First-principles data

Ni4Si3P (space group Pm) (spin-orbit: if heavy) was studied in r²SCAN, where its r2SCAN resistivity of a square wire of width 8 nm at room temperature, including any spin-orbit correction equals 23.5 μΩ cm.

The (0 0 1) surface plane of MgInAlO4 (space group P2/m) was studied in r²SCAN, where its surface energy equals 0.71 J m-2.

Within r2SCAN+U, Cs6MnHfO6 (space group P21) is found to have an E_f of -2.00 eV/atom.

ScPt3B (space group Cmm2) was studied in GGA-PBEsol, where its net spin moment equals 0.00 μ_B/atom.

Within r2SCAN's bands fitted to HSE06's (with spin-orbit coupling), CuAuGaAlTe4 (space group I-4) (temperature: 600, bands: hse06, carriers: holes, doping: 19) is found to have a HSE06 band gap of the underlying bands, including spin–orbit coupling of 1.11 eV.

Within r²SCAN, the (02-21) surface of Si13C14P (space group R3) is found to have a surface energy of 3.33 J m-2.

Within r²SCAN, La3InPo6 (space group Cmc21) is found to have a G-modulus of 15 GPa and an elastic modulus of 38 GPa.

Sb2O(SO4)2 (space group C2/c) was studied in r²SCAN, where its mass density equals 4.18 g/cm^3, its E_compound − E_competing phases equals 21 meV/atom and its atomization energy per atom equals 4.20 eV/atom.

LiIn2Pb (space group P4/mmm) was studied in r²SCAN, where its net spin moment equals 0.00 μ_B/atom.

Within r2SCAN+U, MnFe2TiO6 (space group R3) is found to have a volume per atom of 10.5 Å³ per atom.

The (110) surface of Co2NiPt (space group Cmcm) was studied in r²SCAN, where its E_vac − EF equals 5.02 eV.

Within TASK, NaMgP (space group P63mc) is found to have an excess of the minimum direct energy gap over Eg (DFT, TASK functional) of 0.42 eV.